DFT results

DFT-PBEsol gives Cu2CdTiS2Se2 in Fmm2 a lowest zone-centre optic mode frequency (negative when imaginary) of 49.40 cm⁻¹. DFT-PBEsol gives MgZn4SSe4 in I-4m2 (fixed CdZn4SSe4 cell) a lowest zone-centre optic mode frequency (negative when imaginary) of 47.07 cm⁻¹. PET-MAD-S 1.6 (machine-learned potential) gives chalcopyrite zinc germanium dinitride a lowest zone-centre optic mode frequency (negative when imaginary) of 176.1 cm⁻¹. DFT-r2SCAN predicts that CsLaSeTe in R3m has a lowest zone-centre optic mode frequency (negative when imaginary) of 50.84 cm⁻¹, an average lattice thermal conductivity at room temperature of 1.624 W m-1 K-1, a κ_lat ⊥ c at room temperature of 1.851 W m-1 K-1, a c-axis κ_lat at room temperature of 1.170 W m-1 K-1 and an average lattice thermal conductivity of the isotopically pure crystal at room temperature of 1.631 W m-1 K-1. DFT-r2SCAN predicts that Ti3ReNi2 in P4/mmm (-3% uniaxial strain along [100]) has a lowest zone-centre optic mode frequency (negative when imaginary) of 99.56 cm⁻¹. PET-OMAD-S (machine-learned potential) gives SrMgNH in R3m a lowest zone-centre optic mode frequency (negative when imaginary) of 188.2 cm⁻¹. r²SCAN+D3(BJ)-ATM gives Föppl-structure dilithium peroxide (sheared by +4.5% between the [0001] and [11-20] axes) a lowest zone-centre optic mode frequency (negative when imaginary) of 138.1 cm⁻¹, an ε∞ (isotropic average) of 2.892 and a polarization-averaged long-wavelength refractive index of 1.700. DFT (LDA) predicts that stannite-type Cu2HgSnTe4 (sheared by +2.25% between the [110] and [001] axes) has a lowest zone-centre optic mode frequency (negative when imaginary) of 39.43 cm⁻¹. DFT-PBEsol predicts that HfZr3Hg2 in P4mm has a lowest zone-centre optic mode frequency (negative when imaginary) of 59.08 cm⁻¹. DFT-PBEsol gives ScSeF in P6_3/mmc a lowest zone-centre optic mode frequency (negative when imaginary) of 95.48 cm⁻¹. HSE06+D3(BJ) gives lithium fluorosulfate (LiSO3F) in C2/m ((001)-plane biaxial strain: -1.5%) a lowest zone-centre optic mode frequency (negative when imaginary) of -26.95 cm⁻¹. HSE12s predicts that triiron aluminide (Fe3Al) in Fm-3m (under biaxial strain of +2% in the (001) plane, other dimensions fixed) (remark: doubtful: the cells may be in different spin or electronic states, so their differences needn't come from the stated change) has a lowest zone-centre optic mode frequency (negative when imaginary) of -497.0 cm⁻¹.